First-principles data

- interstitial oxygen near the interfaces of SiO2 with the two polar faces of Al0.25Ga0.75N, 0.5 Å into the amorphous SiO2 from interface 2, the N face, (000-1), of Al0.25Ga0.75N against SiO2, bonded to 1 Ga + 1 Si at charge +2, bonded to 1 Ga + 1 Si at charge -2: DFT-HSE06 (remark: one site in one model; the defect moves or rebonds away from this site; this method missed its lab check) isotropic O-17 hyperfine coupling of the atom with the most spin (charge state +2) -39.8 MHz